First-principles data

When a free-standing (10-10) film of 6 cation layers cut from wurtzite (P63mc) ZnO (2×1 cell, bare, doped with 1 Mg for Zn per 34 Å² cell, dopants in the outermost cation layer) is calculated with r2SCAN+rVV10 (remark: not checked against measurements), the mean effective coordination number of Mg is 3.9, the mean bond length of Mg is 1.936 Å, the mean Bader charge of Mg is 1.66 e and the mean change in the bond vectors far from the dopants is 0.00 Å.